{"compound": "BaSrLaNbO6", "space_group": "Cm", "method": "PBEsol", "median optical excitation energy [eV]": 7.494}
{"compound": "thoreaulite (SnTa₂O₆)", "method": "r²SCAN", "median optical excitation energy [eV]": 6.533}
{"compound": "GeF4", "space_group": "I-43m", "system": "at 2 GPa", "method": "r²SCAN+D3(BJ)", "median optical excitation energy [eV]": 14.28}
{"compound": "SiCl₃", "space_group": "No. 148", "system": "at a pressure of 0.5 GPa", "method": "rev-vdW-DF2", "median optical excitation energy [eV]": 9.102}
{"compound": "K₂LiScBr₆", "space_group": "No. 87", "method": "r²SCAN+rVV10", "median optical excitation energy [eV]": 8.484}
{"compound": "Y₂Ga₄ScAlN₈", "space_group": "No. 38", "system": "ε = -3% along [001], all other strain components zero", "method": "r²SCAN", "median optical excitation energy [eV]": 6.589}
{"compound": "K₂SnSeTe", "space_group": "No. 11", "method": "MS2", "median optical excitation energy [eV]": 3.173}
{"compound": "orthorhombic AgAlO₂", "method": "r²SCAN", "median optical excitation energy [eV]": 8.409}
{"compound": "2H-WTe₂", "space_group": "No. 194", "system": "at a pressure of 2 GPa", "method": "HSE06+BSE", "median optical excitation energy [eV]": 3.303}
{"compound": "Bi₂TeO₆", "space_group": "No. 64", "method": "PBEsol", "median optical excitation energy [eV]": 6.430}
{"compound": "Ag₂HgSnS₂Se₂", "space_group": "No. 38", "method": "r²SCAN", "remark": "doubtful", "median optical excitation energy [eV]": 3.295}
{"compound": "Al₄CO₄", "space_group": "No. 36", "system": "uniaxial [100] strain of -0.5%", "method": "HSE06+BSE", "median optical excitation energy [eV]": 8.565}
{"compound": "CS₂", "space_group": "No. 64", "system": "at a pressure of 1 GPa", "method": "HSE06+BSE", "median optical excitation energy [eV]": 7.010}
{"compound": "GaSe", "space_group": "No. 58", "method": "TASK", "median optical excitation energy [eV]": 4.888}
{"compound": "cubic KNbO₃", "method": "rMGGAC", "median optical excitation energy [eV]": 5.712}
{"compound": "YWAs3", "space_group": "P21/m", "system": "-0.5% biaxial strain in the (001) plane", "method": "MVS", "median optical excitation energy [eV]": 1.452}
{"compound": "InZnI₃", "space_group": "No. 12", "method": "rev-vdW-DF2", "median optical excitation energy [eV]": 4.717}
{"compound": "Zr₂PtS₆", "space_group": "No. 162", "system": "ε_biax = +2% in the (0001) plane", "method": "r²SCAN+D3(BJ)", "median optical excitation energy [eV]": 3.761, "strain energy [meV per atom]": 6.894, "average in-plane normal stress (+ tensile, − compressive) [GPa]": 2.533}
{"compound": "Cs₂CdAsH", "space_group": "No. 11", "method": "TASK", "median optical excitation energy [eV]": 5.542}
{"compound": "LuAlTa2O8", "space_group": "P2", "method": "PBEsol", "median optical excitation energy [eV]": 8.213}
{"compound": "β-CuGaO₂", "system": "uniaxial [001] strain of -0.8%", "method": "r²SCAN", "median optical excitation energy [eV]": 4.554, "strain energy [meV per atom]": 0.246, "uniaxial stress σ (positive in tension) [GPa]": -0.980}
{"compound": "MgY2HfO6", "space_group": "R3", "method": "MS0", "median optical excitation energy [eV]": 9.830}
{"compound": "BaCdO2", "space_group": "P4/nmm", "method": "LDA", "median optical excitation energy [eV]": 6.290}
{"compound": "Sc₃InO₆", "space_group": "No. 146", "method": "PBEsol", "median optical excitation energy [eV]": 7.646}